Computed values

At the HSE06 level, neutral antisite Nb on the Zr sublattice (Nb_{Zr}) in Zr2Nb2C3 (R-3m) (28 atoms per supercell, pure elements as reference) (remark: doubtful: it includes the strain energy of another functional's geometry) shows an energy of formation of 0.39 eV.
At the MACE-MPA-0 (machine-learned potential) level, a neutral missing Zr atom (V_{Zr}) (9-fold site) in ZrRuSi (Cc) (36 atoms per supercell, pure elements as reference) shows an energy of formation of 3.87 eV.
According to r²SCAN+SOC, neutral antisite Pt on the Cu sublattice (Pt_{Cu}) (site 1 of 3) in PtPd4Cu3 (Pmma) (32 atoms per supercell, pure elements as reference) (remark: doubtful: it includes the strain energy of another functional's geometry) has an energy of formation of 0.09 eV.
At the PBEsol level, neutral antisite Co on the Ti sublattice (Co_{Ti}) (site 2 of 2) in Ti2Mn2Co2GaAl (P-4m2) (32 atoms per supercell, pure elements as reference) shows an energy of formation of 1.30 eV.
At the PET-OMAD-S+D3(BJ) (machine-learned potential) level, neutral Li at an interstitial site (Li_{i}) in Hf3TiSSe7 (P3m1) (36 atoms per supercell, pure elements as reference) shows an energy of formation of -1.86 eV.
At the optPBE-vdW level, neutral H at an interstitial site (H_{i}) in Fe2Co5Ni5 (C2/m) (36 atoms per supercell, pure elements as reference) (remark: doubtful: it includes the strain energy of another functional's geometry) shows an energy of formation of 0.31 eV.
According to PBEsol+D3(BJ), a neutral O interstitial in SnSi5C6 (Pmm2) (48-atom cell, from the pure elements) (remark: doubtful: it includes the strain energy of another functional's geometry) has an energy of formation of -0.09 eV.
At the PBEsol level, a neutral missing Mg atom (V_{Mg}) (site 2 of 2) in Mg2Cd3ZnTe6 (Cm) (36 atoms per supercell, pure elements as reference) shows an energy of formation of 3.50 eV.
According to rev-vdW-DF2, a neutral missing W atom (V_{W}) (site 2 of 4) in ordered WS0.25Te1.75 (Cm) (24 atoms per supercell, pure elements as reference) (remark: doubtful: it includes the strain energy of another functional's geometry) has an energy of formation of 2.22 eV.
At the vdW-DF2 level, a neutral missing Ir atom (V_{Ir}) (site 2 of 3) in Sc3Ir2Co (P-3m1) (36 atoms per supercell, pure elements as reference) (remark: doubtful: it includes the strain energy of another functional's geometry) shows an energy of formation of 1.78 eV.
At the HSE06 level, neutral antisite Ga on the Cu sublattice (Ga_{Cu}) (next to 8 Cu and 4 Ga) in AuCu5Ga2 (I4/mmm) (32 atoms per supercell, pure elements as reference) (remark: doubtful: it includes the strain energy of another functional's geometry) shows an energy of formation of 0.04 eV.
At the HSE06 level, neutral antisite Te on the Ag sublattice (Te_{Ag}) in AgCuSnTe3 (P21/m) (24 atoms per supercell, pure elements as reference) (remark: doubtful: it includes the strain energy of another functional's geometry) shows an energy of formation of 0.16 eV.
According to r2SCAN, a neutral As-on-P antisite (site 2 of 2) in Ga7P2As5 (Cm) (28-atom cell, from the pure elements) has an energy of formation of 0.12 eV.
At the PBEsol level, a neutral missing O atom (Va_{O}) (site 1 of 6) in MgSc2VO6 (P1) (30 atoms per supercell, pure elements as reference) shows an energy of formation of 5.47 eV.
At the PET-OMAD-S (machine-learned potential) level, a neutral Zn vacancy (14-fold site) in Rh2AgZn3 (Cmmm) (24-atom cell, from the pure elements) shows an energy of formation of 2.38 eV.
At the r²SCAN+D3(BJ)-ATM level, a neutral Cl vacancy in ScHCl (R-3m) (24-atom cell, from the pure elements) (remark: doubtful: it includes the strain energy of another functional's geometry) shows an energy of formation of 4.61 eV.